Formula, Case, Functional, Remark, Result
"W substituting for Zn, with H added, near the a-Al2O3/a-InGaZn4O7 interface", 6.9 Å from interface 1 on the amorphous InGaZn4O7 side, TASK, one site in one model; the glass itself may hold the carrier; not checked against measurements, thermodynamic transition level ε(+5/+4) relative to the valence band maximum of amorphous InGaZn4O7 1.68 eV
N replacing O near the interface of an amorphous HfO2 layer on amorphous InGaZn4O7, "mixed Ga/Zn coordination (1 Ga, 2 Zn), 4.0 Å inside a-InGaZn4O7 from interface 2", HISS, one site in one model; a metastable level in HSE06; the same calculation in HSE06 missed its lab check, thermodynamic transition level ε(+1/0) relative to the valence band maximum of amorphous InGaZn4O7 2.20 eV